DFT results

Crystal & Case & Method & Remark & Initial-state Ga 1s binding-energy shift (relative to its element's mean in the defect-free film) [eV] & Initial-state Ga 1s binding-energy shift (relative to the same atom without the defect) [eV] \\
\hline
amorphous Ga-Zn oxide (Ga:Zn = 2:1) & Ga atom (bonded to 5 O; to 4 O without the defect; 3.68 Å from the defect) at interstitial H (charge -1; as H on metal; nearest metals Ga at 1.6 Å, Ga at 2.0 Å, Ga at 2.5 Å, Ga at 3.1 Å and Zn at 3.4 Å) & DFT-r2SCAN & not checked against measurements; a learned potential made the glass; usually not the lowest form at this charge; without the cell's charged background, about 0.2 eV higher per unit of positive charge; with the core hole its sign may differ & 0.05 & -0.52 \\
Ga$_2$O$_3$ in the amorphous phase & Ga atom (bonded to 4 O; 3.45 Å from the defect) at an O vacancy with one H 2.5 Å away (charge -1; as H on metal; the missing O was bonded to 3 Ga; the metals nearest to the vacant site are Ga at 1.1 Å, Ga at 1.6 Å, Ga at 2.5 Å, Ga at 3.1 Å and Ga at 3.4 Å) & DFT-r2SCAN & not checked against measurements; a learned potential made the glass; metals trap two of the electrons; without the cell's charged background, about 0.2 eV higher per unit of positive charge; with the core hole its sign may differ & -0.24 & -0.14 \\